compound	space group	case	functional	remark	result
monoclinic HfO2	P21/c	Sc substituting for Hf neighboring a Cu interstitial defect (Sc(Hf)–Cu(i)), net spin 1 μB at charge -1 and 0 μB at charge -2	r²SCAN	one charge is never the lowest (negative U); such values missed their lab check	ΔE_rel at q = -1, initial geometry q = -2 0.92 eV; HR factor, q = -1, starting at the q = -2 geometry 26; effective vibrational quantum ħΩ at charge -1 along the generalized coordinate Q between charge states -1 and -2 28 meV; ΔE_rel at q = -2, initial geometry q = -1 0.83 eV; HR factor, q = -2, starting at the q = -1 geometry 22; effective vibrational quantum ħΩ at charge -2 along the generalized coordinate Q between charge states -1 and -2 29 meV
4H-SiC	-	Cl substituting for C neighboring a F interstitial defect (Cl(C)–F(i)), on the hexagonal site of C, net spin 1 μB at charge +1 and 0 μB at charge 0	HISS	such values missed their lab check	ΔE_rel at q = +1, initial geometry q = 0 0.54 eV; HR factor, q = +1, starting at the q = 0 geometry 8.4; effective vibrational quantum ħΩ at charge +1 along the generalized coordinate Q between charge states +1 and 0 59 meV; ΔE_rel at q = 0, initial geometry q = +1 0.36 eV; HR factor, q = 0, starting at the q = +1 geometry 5.5; effective vibrational quantum ħΩ at charge 0 along the generalized coordinate Q between charge states +1 and 0 58 meV
diamond (C)	-	substitutional B atom neighboring a H interstitial defect (B(C)–H(i)), net spin 1 μB at charge -1 and 0 μB at charge -2	r²SCAN	the pair isn't bound at some charges; one charge would lose its carrier to a band; such values missed their lab check	ΔE_rel at q = -1, initial geometry q = -2 0.13 eV; HR factor, q = -1, starting at the q = -2 geometry 1.1; effective vibrational quantum ħΩ at charge -1 along the generalized coordinate Q between charge states -1 and -2 118 meV; ΔE_rel at q = -2, initial geometry q = -1 0.14 eV; HR factor, q = -2, starting at the q = -1 geometry 1.2; effective vibrational quantum ħΩ at charge -2 along the generalized coordinate Q between charge states -1 and -2 114 meV
Si	-	substitutional As atom neighboring a substitutional Pt atom (As(Si)–Pt(Si)), net spin 0 μB at charge +1 and 1 μB at charge 0	DD-r2SCAN	such values missed their lab check	ΔE_rel at q = +1, initial geometry q = 0 0.12 eV; HR factor, q = +1, starting at the q = 0 geometry 6.0; effective vibrational quantum ħΩ at charge +1 along the generalized coordinate Q between charge states +1 and 0 20 meV; ΔE_rel at q = 0, initial geometry q = +1 0.12 eV; HR factor, q = 0, starting at the q = +1 geometry 5.8; effective vibrational quantum ħΩ at charge 0 along the generalized coordinate Q between charge states +1 and 0 20 meV
HfZrO4	Pc	interstitial N, net spin 0 μB at charge -1 and 1 μB at charge -2	HISS	one charge is never the lowest (negative U); such values missed their lab check	ΔE_rel at q = -1, initial geometry q = -2 3.35 eV; HR factor, q = -1, starting at the q = -2 geometry 50; effective vibrational quantum ħΩ at charge -1 along the generalized coordinate Q between charge states -1 and -2 67 meV; effective vibrational quantum ħΩ at charge -2 along the generalized coordinate Q between charge states -1 and -2 46 meV
α-Al2O3	R-3c	F substituting for O neighboring a vacant O site (F(O)–Va(O)), net spin 0 μB at charge +1 and 1 μB at charge 0, in a metastable form at charge +1	HISS	such values missed their lab check	ΔE_rel at q = +1, initial geometry q = 0 1.81 eV; HR factor, q = +1, starting at the q = 0 geometry 41; effective vibrational quantum ħΩ at charge +1 along the generalized coordinate Q between charge states +1 and 0 38 meV; ΔE_rel at q = 0, initial geometry q = +1 1.89 eV; HR factor, q = 0, starting at the q = +1 geometry 38; effective vibrational quantum ħΩ at charge 0 along the generalized coordinate Q between charge states +1 and 0 43 meV
GaN	-	Li substituting for Ga neighboring Zn substituting for Ga (Li(Ga)–Zn(Ga)), net spin 1 μB at charge -2 and 0 μB at charge -3	HISS	the pair isn't bound at some charges; such values missed their lab check	ΔE_rel at q = -2, initial geometry q = -3 0.78 eV; HR factor, q = -2, starting at the q = -3 geometry 18; effective vibrational quantum ħΩ at charge -2 along the generalized coordinate Q between charge states -2 and -3 38 meV; ΔE_rel at q = -3, initial geometry q = -2 0.85 eV; HR factor, q = -3, starting at the q = -2 geometry 18; effective vibrational quantum ħΩ at charge -3 along the generalized coordinate Q between charge states -2 and -3 44 meV
α-quartz SiO2	P3221	B interstitial defect (B(i)), net spin 1 μB at charge +2 and 0 μB at charge +1, in a metastable form at charge +2	DD-r2SCAN	one charge is never the lowest (negative U); such values missed their lab check	ΔE_rel at q = +2, initial geometry q = +1 2.10 eV; HR factor, q = +2, starting at the q = +1 geometry 63; effective vibrational quantum ħΩ at charge +2 along the generalized coordinate Q between charge states +2 and +1 29 meV; ΔE_rel at q = +1, initial geometry q = +2 2.59 eV; HR factor, q = +1, starting at the q = +2 geometry 61; effective vibrational quantum ħΩ at charge +1 along the generalized coordinate Q between charge states +2 and +1 39 meV
GaAs	-	Mo interstitial defect (Mo(i)), net spin 2 μB at charge +2 and 1 μB at charge +1	HISS	such values missed their lab check	ΔE_rel at q = +2, initial geometry q = +1 0.17 eV; HR factor, q = +2, starting at the q = +1 geometry 11; effective vibrational quantum ħΩ at charge +2 along the generalized coordinate Q between charge states +2 and +1 14 meV; ΔE_rel at q = +1, initial geometry q = +2 0.17 eV; HR factor, q = +1, starting at the q = +2 geometry 10; effective vibrational quantum ħΩ at charge +1 along the generalized coordinate Q between charge states +2 and +1 16 meV
AlN	-	Zn substituting for Al neighboring a vacant Al site (Zn(Al)–Va(Al)), net spin 3 μB at charge +1 and 2 μB at charge 0	HISS	the same atoms are lower as another defect; the spin is unsure; may be a broken-symmetry spin state; such values missed their lab check	ΔE_rel at q = +1, initial geometry q = 0 0.82 eV; HR factor, q = +1, starting at the q = 0 geometry 22; effective vibrational quantum ħΩ at charge +1 along the generalized coordinate Q between charge states +1 and 0 30 meV; ΔE_rel at q = 0, initial geometry q = +1 1.01 eV; HR factor, q = 0, starting at the q = +1 geometry 22; effective vibrational quantum ħΩ at charge 0 along the generalized coordinate Q between charge states +1 and 0 40 meV
β-Si3N4	-	C substituting for Si neighboring Hf substituting for Si (C(Si)–Hf(Si)), net spin 1 μB at charge +1 and 0 μB at charge 0, in a metastable form at charge 0	r²SCAN	from an extrapolated curve; such values missed their lab check	ΔE_rel at q = +1, initial geometry q = 0 0.75 eV; HR factor, q = +1, starting at the q = 0 geometry 16